Calculated properties

Task: estimate the HSE06 result for triclinic Sr2Sb2O4BrCl in P-1 (2/2 SL).
Answer: mean nearest-neighbour (NN) distance of bromine for a coordination number of 3 3.137 angstrom